Calculated properties

Sc2SnO(01-11) surface [P3_121] by DFT-r2SCAN → surface energy 1.13 J/m2